DFT results

trigonal RhNaRb2Cl6 [P-3m1, no. 164], (11-20) surface, 10.4 Å slab / DFT (LDA) (remark: doubtful: it includes the strain energy of another functional's geometry) / γ_surf: 0.19 J m-2
rhombohedral Ni4Ti3 [R-3, no. 148], Hf_Ni center (14-fold site), 1 of 16 replaced / DFT-HSE06 / density of states N(E) averaged over approximately EF ± 0.4 eV: 0.590 states/eV per atom
cubic InPt7 [Fm-3m, no. 225], Hg_In center, 1 of 4 replaced / DFT-HSE06 / density of states N(E) averaged over approximately EF ± 0.4 eV: 0.797 states/eV per atom
rhombohedral Zn2HgCd2Se5 [R3m, no. 160], Sb_Se center (next to 3 Cd and 1 Zn), 1 of 20 replaced / DFT-PBEsol (remark: doubtful: the moment doesn't fit the electron count, so bands are partly filled on this k-mesh) / calculated energy separation between the highest filled and lowest empty states: 0.000 eV
cubic In7Y [Fm-3m, no. 225], V_In^{0} center (next to 10 In and 2 Y), yttrium-rich, 32 atoms/cell / DFT-HSE06 (remark: doubtful: it includes the strain energy of another functional's geometry) / defect formation enthalpy ΔHf: 0.40 eV
triclinic Ge7Si5C4 [P1, no. 1], P_C center (site 1 of 4), 1 of 8 replaced / DFT-HSE06 / density of states N(E) averaged over approximately EF ± 0.4 eV: 0.116 states/eV per atom
TiNb3C2P2 [P3m1] / r2SCAN+SOC / density of states N(E) averaged over approximately EF ± 0.4 eV: 0.276 states/eV per atom
rhombohedral NbSr3LiO6 [R-3c, no. 167], Na_Li center, 1 of 4 replaced / DFT-PBEsol / substitution energy: 0.54 eV
hexagonal In3BN4 [P6_3mc, no. 186], C_N center (site 1 of 2), 1 of 16 replaced / DFT-HSE06 / substitution energy: 3.19 eV
orthorhombic PdRb2F3Br [Amm2, no. 38], (1 1 0) surface, 7.2 Å slab / DFT-PBEsol (remark: doubtful: the cells may differ in a second way, such as a distortion that only some of them made, so their differences needn't come from the stated change) / γ_surf: 0.20 J m-2
monoclinic Cs2TeO2F4 [C2/m, no. 12], (0 1 0) surface, 12.5 Å slab / MS-PBEl (remark: doubtful: it includes the strain energy of another functional's geometry) / γ_surf: 0.18 J m-2
tetragonal Zn3Hg2S4Se [I-4m2, no. 119], (1 0 0) surface, 7.9 Å slab / vdW-DF3-opt1 / EA: 4.66 eV